Simulation summary

At the r2SCAN+rVV10 level, polar orthorhombic (Pca21) HfO2 with Mo on 6.25% of the cation sites and compensating vacancies on 3.12% of the cation sites (stress-free, one quasi-random Hf29Mo2O64 cell, single domain, axis 1 the long one and 3 along the polarization as counted from fluorite) (remark: not checked against measurements) shows an elastic stiffness C11 of 335 GPa, an elastic stiffness C22 of 366 GPa, an elastic stiffness C33 of 357 GPa, an elastic stiffness C23 of 116 GPa, an elastic stiffness C13 of 93 GPa and an elastic stiffness C12 of 126 GPa.
According to r2SCAN+rVV10, wurtzite AlN with Be on 8.33% of the cation sites and Sn on 8.33% of the cation sites (stress-free, one quasi-random Al40Be4Sn4N48 cell, single domain) (remark: not checked against measurements) has an elastic stiffness C11 of 383 GPa, an elastic stiffness C12 of 134 GPa, an elastic stiffness C13 of 107 GPa, an elastic stiffness C33 of 354 GPa and an elastic stiffness C44 of 113 GPa.
At the r²SCAN level, B-substituted wurtzite AlN (16.7% of all cation sites) with substitution limited to every second c-plane cation layer (stress-free, Al40B8N48 cell, single domain) (remark: not checked against measurements) shows an elastic stiffness C11 of 398 GPa, an elastic stiffness C12 of 134 GPa, an elastic stiffness C13 of 113 GPa, an elastic stiffness C33 of 410 GPa and an elastic stiffness C44 of 129 GPa.
At the r2SCAN+rVV10 level, polar orthorhombic (Pca21) Hf0.5Zr0.5O2 with Sn on 6.25% of the cation sites ((001) film at +2% biaxial strain, one quasi-random Hf15Zr15Sn2O64 cell, single domain, axis 1 the long one and 3 along the polarization as counted from fluorite) (remark: not checked against measurements) shows an elastic stiffness C11 of 209 GPa, an elastic stiffness C22 of 364 GPa, an elastic stiffness C33 of 348 GPa, an elastic stiffness C23 of 104 GPa, an elastic stiffness C13 of 48 GPa and an elastic stiffness C12 of 58 GPa.
According to r²SCAN, B-substituted wurtzite Al0.75Sc0.25N (8.33% cation-site substitution) ((0001) film at -3% biaxial strain, one quasi-random Al32Sc12B4N48 cell, single domain) (remark: not checked against measurements) has an elastic stiffness C11 of 333 GPa, an elastic stiffness C12 of 162 GPa, an elastic stiffness C13 of 128 GPa, an elastic stiffness C33 of 320 GPa and an elastic stiffness C44 of 80 GPa.
At the PBEsol level, ZrO2 in space group Pca2₁ (No. 29) ((011) film at 0% biaxial strain, single domain, axis 1 the long one and 3 along the polarization as counted from fluorite) (remark: not checked against measurements) shows an elastic stiffness C11 of 368 GPa, an elastic stiffness C22 of 376 GPa, an elastic stiffness C33 of 364 GPa, an elastic stiffness C23 of 126 GPa, an elastic stiffness C13 of 113 GPa and an elastic stiffness C12 of 147 GPa.
At the LDA level, Mg/Si co-substituted wurtzite GaN with cation-site fractions of 12.5% Mg and 12.5% Si (stress-free, one quasi-random Ga36Mg6Si6N48 cell, single domain) (remark: not checked against measurements) shows an elastic stiffness C11 of 346 GPa, an elastic stiffness C12 of 133 GPa, an elastic stiffness C13 of 101 GPa, an elastic stiffness C33 of 372 GPa and an elastic stiffness C44 of 93 GPa.
According to HSE06, polar orthorhombic (Pca21) Hf0.5Zr0.5O2 with Al on 6.25% of the cation sites, Ga on 6.25% of the cation sites and compensating vacancies on 3.12% of the O sites (stress-free, one quasi-random Hf14Zr14Al2Ga2O62 cell, single domain, axis 1 the long one and 3 along the polarization as counted from fluorite) (remark: not checked against measurements; the polar phase is strongly distorted) has an elastic stiffness C11 of 281 GPa, an elastic stiffness C22 of 370 GPa, an elastic stiffness C33 of 366 GPa, an elastic stiffness C23 of 125 GPa, an elastic stiffness C13 of 75 GPa and an elastic stiffness C12 of 111 GPa.
According to r²SCAN, polar orthorhombic (Pca21) HfO2 with Y on 6.25% of the cation sites and compensating vacancies on 1.56% of the O sites ((111) film at 0% biaxial strain, one quasi-random Hf30Y2O63 cell, single domain, axis 1 the long one and 3 along the polarization as counted from fluorite) (remark: not checked against measurements) has an elastic stiffness C11 of 367 GPa, an elastic stiffness C22 of 397 GPa, an elastic stiffness C33 of 396 GPa, an elastic stiffness C23 of 129 GPa, an elastic stiffness C13 of 110 GPa and an elastic stiffness C12 of 143 GPa.
According to r2SCAN+rVV10, Mg/Ti co-substituted wurtzite AlN with cation-site fractions of 16.7% Mg and 16.7% Ti ((0001) film at 0% biaxial strain, one quasi-random Al32Mg8Ti8N48 cell, single domain) (remark: not checked against measurements) has an elastic stiffness C11 of 332 GPa, an elastic stiffness C12 of 140 GPa, an elastic stiffness C13 of 121 GPa, an elastic stiffness C33 of 259 GPa and an elastic stiffness C44 of 102 GPa.
At the HSE06 level, Y- and Nb-codoped o-HfO2 (Pca2₁), Y at 12.5% and Nb at 12.5% of the cation sublattice (stress-free, one quasi-random Hf24Y4Nb4O64 cell, single domain, axis 1 the long one and 3 along the polarization as counted from fluorite) (remark: not checked against measurements) shows an elastic stiffness C11 of 294 GPa, an elastic stiffness C22 of 385 GPa, an elastic stiffness C33 of 380 GPa, an elastic stiffness C23 of 120 GPa, an elastic stiffness C13 of 78 GPa and an elastic stiffness C12 of 107 GPa.
According to PBEsol, polar orthorhombic (Pca21) HfO2 with Sc on 6.25% of the cation sites and compensating vacancies on 1.56% of the O sites ((001) film at 0% biaxial strain, one quasi-random Hf30Sc2O63 cell, single domain, axis 1 the long one and 3 along the polarization as counted from fluorite) (remark: not checked against measurements) has an elastic stiffness C11 of 378 GPa, an elastic stiffness C22 of 386 GPa, an elastic stiffness C33 of 387 GPa, an elastic stiffness C23 of 130 GPa, an elastic stiffness C13 of 118 GPa and an elastic stiffness C12 of 149 GPa.
At the r2SCAN+rVV10 level, Al-doped, O-deficient Pca2_1 Hf0.5Zr0.5O2 with Al on 6.25% of cation sites and O vacancies on 1.56% (charge-compensating) plus 3.12% (uncompensated) of the O sites (stress-free, one quasi-random Hf15Zr15Al2O61 cell, single domain, axis 1 the long one and 3 along the polarization as counted from fluorite) (remark: not checked against measurements) shows an elastic stiffness C11 of 349 GPa, an elastic stiffness C22 of 381 GPa, an elastic stiffness C33 of 366 GPa, an elastic stiffness C23 of 127 GPa, an elastic stiffness C13 of 103 GPa and an elastic stiffness C12 of 138 GPa.
According to LDA, Sc- and P-codoped o-HfO2 (Pca2₁), Sc at 9.38% and P at 9.38% of the cation sublattice (stress-free, one quasi-random Hf26Sc3P3O64 cell, single domain, axis 1 the long one and 3 along the polarization as counted from fluorite) (remark: not checked against measurements) has an elastic stiffness C11 of 302 GPa, an elastic stiffness C22 of 300 GPa, an elastic stiffness C33 of 337 GPa, an elastic stiffness C23 of 133 GPa, an elastic stiffness C13 of 107 GPa and an elastic stiffness C12 of 110 GPa.
According to PBEsol, polar orthorhombic (Pca21) HfO2 with Y on 6.25% of the cation sites and Ta on 6.25% of the cation sites ((001) film at +2% biaxial strain, one quasi-random Hf28Y2Ta2O64 cell, single domain, axis 1 the long one and 3 along the polarization as counted from fluorite) (remark: not checked against measurements) has an elastic stiffness C11 of 245 GPa, an elastic stiffness C22 of 359 GPa, an elastic stiffness C33 of 344 GPa, an elastic stiffness C23 of 107 GPa, an elastic stiffness C13 of 70 GPa and an elastic stiffness C12 of 76 GPa.
According to LDA, wurtzite Al0.83Sc0.17N with Gd on 12.5% of the cation sites (stress-free, one quasi-random Al34Sc8Gd6N48 cell, single domain) (remark: not checked against measurements) has an elastic stiffness C11 of 282 GPa, an elastic stiffness C12 of 150 GPa, an elastic stiffness C13 of 130 GPa, an elastic stiffness C33 of 221 GPa and an elastic stiffness C44 of 89 GPa.
At the LDA level, polar orthorhombic (Pca21) ZrO2 with Sn on 3.12% of the cation sites and uncompensated vacancies on 1.56% of the O sites (stress-free, one quasi-random Zr31SnO63 cell, single domain, axis 1 the long one and 3 along the polarization as counted from fluorite) (remark: not checked against measurements) shows an elastic stiffness C11 of 382 GPa, an elastic stiffness C22 of 366 GPa, an elastic stiffness C33 of 357 GPa, an elastic stiffness C23 of 123 GPa, an elastic stiffness C13 of 118 GPa and an elastic stiffness C12 of 152 GPa.
At the r²SCAN level, polar orthorhombic (Pca21) ZrO2 with Ge on 12.5% of the cation sites, with the dopants filling adjacent cation planes in turn, normal to the polar phase's a axis (stress-free, Zr28Ge4O64 cell, single domain, axis 1 the long one and 3 along the polarization as counted from fluorite) (remark: not checked against measurements) shows an elastic stiffness C11 of 313 GPa, an elastic stiffness C22 of 363 GPa, an elastic stiffness C33 of 369 GPa, an elastic stiffness C23 of 131 GPa, an elastic stiffness C13 of 98 GPa and an elastic stiffness C12 of 130 GPa.
At the PBEsol level, HfO2 (polar orthorhombic Pca2₁) doped with La on 6.25% of the cation sublattice and charge-balanced by vacancies on 1.56% of O sites ((111) film at -2% biaxial strain, one quasi-random Hf30La2O63 cell, single domain, axis 1 the long one and 3 along the polarization as counted from fluorite) (remark: not checked against measurements) shows an elastic stiffness C11 of 390 GPa, an elastic stiffness C22 of 361 GPa, an elastic stiffness C33 of 368 GPa, an elastic stiffness C23 of 127 GPa, an elastic stiffness C13 of 132 GPa and an elastic stiffness C12 of 160 GPa.
According to PBEsol, Sr-substituted wurtzite ZnO (8.33% cation-site substitution) (stress-free, one quasi-random Zn44Sr4O48 cell, single domain) (remark: not checked against measurements) has an elastic stiffness C11 of 183 GPa, an elastic stiffness C12 of 114 GPa, an elastic stiffness C13 of 103 GPa, an elastic stiffness C33 of 187 GPa and an elastic stiffness C44 of 33 GPa.
At the r²SCAN level, La-substituted wurtzite Al0.75Sc0.25N (8.33% cation-site substitution) (stress-free, one quasi-random Al32Sc12La4N48 cell, single domain) (remark: not checked against measurements) shows an elastic stiffness C11 of 270 GPa, an elastic stiffness C12 of 138 GPa, an elastic stiffness C13 of 116 GPa, an elastic stiffness C33 of 233 GPa and an elastic stiffness C44 of 83 GPa.
At the LDA level, Ca/Si co-substituted wurtzite AlN with cation-site fractions of 8.33% Ca and 8.33% Si ((0001) film at 0% biaxial strain, one quasi-random Al40Ca4Si4N48 cell, single domain) (remark: not checked against measurements) shows an elastic stiffness C11 of 347 GPa, an elastic stiffness C12 of 136 GPa, an elastic stiffness C13 of 116 GPa, an elastic stiffness C33 of 321 GPa and an elastic stiffness C44 of 99 GPa.
According to r²SCAN, vacancy-compensated 12.5 cation% Y-doped HfO2 in the polar Pca21 structure (3.12% of O sites vacant, layer-by-layer dopant filling of adjoining cation planes stacked along a) (stress-free, Hf28Y4O62 cell, single domain, axis 1 the long one and 3 along the polarization as counted from fluorite) (remark: not checked against measurements) has an elastic stiffness C11 of 362 GPa, an elastic stiffness C22 of 392 GPa, an elastic stiffness C33 of 388 GPa, an elastic stiffness C23 of 130 GPa, an elastic stiffness C13 of 114 GPa and an elastic stiffness C12 of 145 GPa.
At the PBEsol level, polar o-phase (Pca21) HfO2 containing uncompensated O vacancies at a site concentration of 1.56% ((111) film at 0% biaxial strain, Hf32O63 cell, single domain, axis 1 the long one and 3 along the polarization as counted from fluorite) (remark: not checked against measurements) shows an elastic stiffness C11 of 392 GPa, an elastic stiffness C22 of 392 GPa, an elastic stiffness C33 of 375 GPa, an elastic stiffness C23 of 128 GPa, an elastic stiffness C13 of 119 GPa and an elastic stiffness C12 of 155 GPa.